1. gaseous W(CO)2, name: dicarbonyltungsten: CCSD(T)//ωB97X-D3(BJ) (remark: not checked against measurements; a ground state's spin is unsure) adiabatic ionization potential 7.34 eV
2. bare (10-10) face of AlN, F atom (bonded to Al of the surface) of reacted SiF4 (split into F3Si (on Al and N) and F (on Al)), coverage 1.08 per nm²: r2SCAN+rVV10 (remark: other products may be lower) adsorbate–substrate bond distance d(F–Al) 1.70 angstrom, height relative to the topmost heavy atom of the surface before adsorption 1.8 angstrom
3. bixbyite indium(III) oxide [Ia-3], Nb_In center, on the 24d site with 6 O neighbours at a mean 2.19 Å: r²SCAN minimum Nb–O interatomic distance in charge state +2 1.96 angstrom, off-centre displacement of the Nb atom at charge +2 0.02 angstrom
4. H at an interstitial site in amorphous In-Ga-Sn oxide (In:Ga:Sn = 4:1:1 at. ratio), charge -1, with H bonded to In at 1.92 Å, In at 1.95 Å, and 2.44 Å from the nearest O: r²SCAN (remark: a learned potential made the glass; this method's wavenumbers just missed their lab check) highest hydrogen mode frequency, harmonic 1485 cm^-1, H Bader charge -0.46 e
5. amorphous hydrogenated silicon carbonitride (a-SiCN:H) containing 39 at.% hydrogen (Si₃₆N₂₂C₂₈H₅₄ model), reaction Si-CH3 + H2S → Si-SH + CH4 of one molecule with one Si-CH3 bond, at one 1.87 Å bond picked as typical, with the attacked Si bonded to 1 H and 3 C, and the leaving C to 3 H and 1 Si at angles of 105°, 113° and 114° to the bond: r2SCAN+rVV10 (remark: this method missed its lab check on reaction energies; the glass is a bond-switching model) energy of reaction (referenced to the free gas and pristine glass, with the byproduct desorbed to the gas phase, negative when favorable) -0.85 eV
6. gas-phase reaction SbCl2(NMe2) → SbCl2 + NMe2: a collision-limit estimate on PBE0-D3(BJ) (remark: not checked against measurements) maximum possible log10 k∞ at 200 °C, k∞ in s⁻¹ -5.5, maximum possible log10 k∞ at 300 °C, k∞ in s⁻¹ -1.3, maximum possible log10 k∞ at 400 °C, k∞ in s⁻¹ 1.7
7. H₃PO₄-promoted aqueous-phase hydrolysis of the Si-O linkage in the Si(OSiH₃)₃-OH cluster representing SiO₂, 3 further explicit waters, etchant at 1 mol/L, associative path: LC-ωPBE-D3(BJ)/SMD//B3LYP-D4 (remark: this method missed its lab check; the change with temperature is unreliable) log10(k_Eyring/s⁻¹) per bond at 80 °C with 1 mol/L etchant 0.1, log10(k_Eyring/s⁻¹) per bond at 160 °C with 1 mol/L etchant 0.4
8. hydroxylated HfO₂ (monoclinic) (-111), 2.3 terminal + 2.3 bridging OH/nm^2, reaction O-Hf(C5H5)(NMe2)2* + H2O → O-Hf(C5H5)(NMe2)(OH)* + HNMe2 (co-reactant's ligand exchange; following O-H* + HfCp(NMe2)3 → O-Hf(C5H5)(NMe2)2* + HNMe2; the grafted Hf is bonded to two O of the surface), 1.31 nm² cell: r2SCAN+rVV10 d(Hf-O) of the new bond, product 2.10 angstrom
9. the gas-phase dissociative ionization e⁻ + LaCl3(NHMe2) → LaCl3 + HNMe2⁺ + 2 e⁻: ωB97M-V//ωB97X-D3(BJ) (remark: not checked against measurements) thermochemical reaction threshold ΔE(0 K) 9.63 eV
10. gas-phase reaction WOF4(OH2) → WOF4 + H2O: a collision-limit estimate on ωB97M(2)//PBE0-D3(BJ) (remark: not checked against measurements) maximum possible log10 k∞ at 200 °C, k∞ in s⁻¹ 8.4, maximum possible log10 k∞ at 300 °C, k∞ in s⁻¹ 9.8, maximum possible log10 k∞ at 400 °C, k∞ in s⁻¹ 10.7
11. amorphous SiO2 with 4.1 OH per nm², reaction O-H* + Ru(tmm)(CO)3 → O-Ru(CO)3(tmm·H)* (Ru(tmm)(CO)3 = tricarbonyl(trimethylenemethane)ruthenium) at a full inhibitor layer of acetic acid (bound by AcOH + OH* → C2H3O2* + H2O; 3.4 per nm²), 1.45 nm² cell, gas at 10 Pa: transition-state theory on optB88-vdW//r2SCAN+rVV10 (remark: not checked against measurements; an unconfirmed saddle; one patch of a glass that a learned potential made; the product can fall back, so it assumes a further step that takes 1 s; the slab has a lower form; with estimated vibrations) base-10 logarithm of the per-site net rate in s⁻¹ at 150 °C, assuming no competing reactions -22.2, base-10 logarithm of the per-site net rate in s⁻¹ at 250 °C, assuming no competing reactions -20.7, base-10 logarithm of the per-site net rate in s⁻¹ at 350 °C, assuming no competing reactions -19.7
12. InGaZnO₄ (amorphous), O atom (bonded to 2 Ga and 1 Zn; 3.56 Å from the defect) at an O vacancy holding one H (charge +1; as H on metal; the missing O was bonded to 2 Ga and 1 Zn; nearest metals Zn at 2.2 Å, Ga at 2.2 Å, Ga at 2.4 Å, Zn at 2.8 Å and Ga at 3.2 Å): LAK on r2SCAN geometries (remark: such values missed their lab check; a learned potential made the glass) electric quadrupole coupling constant C_Q of the O-17 nucleus 4.69 MHz
13. gas-phase dissociation SnMe2F2 → SnMe2F + F: PBE0-D3(BJ)//ωB97X-D3(BJ) (remark: not checked against measurements) BDE at 0 K 5.04 eV
14. CH₃CCH_ad → CH₃CC_ad + H_ad on the (010) facet of ScSi terminated by both Sc and Si (axis lengths c < a < b): harmonic transition-state theory on r2SCAN+rVV10//rev-vdW-DF2 (remark: the same calculation in rev-vdW-DF2 missed its lab check on barriers) lg(k_fwd/s⁻¹) at 200 °C 6.7, lg(k_fwd/s⁻¹) at 300 °C 8.0, lg(k_fwd/s⁻¹) at 400 °C 9.0, log10 of the reverse reaction rate per site in s⁻¹ at unit coverages and 300 °C 5.6, log10 of the reactive sticking coefficient at 300 °C 0.0
15. hcp ruthenium [P6₃/mmc], Va_Ru–Pt_Ru, in the lowest form on its migration path: r²SCAN (remark: a rival form or path lies close; the same calculation in PBEsol missed its lab check) defect relaxation volume -2.5 Å3
16. Mo-site Ti paired with a neighbouring Te vacancy in free-standing ML 2H-MoTe₂: HSE06 (remark: not checked against measurements) formation energy when neutral (from hcp Ti, bcc Mo and solid Te) 1.68 eV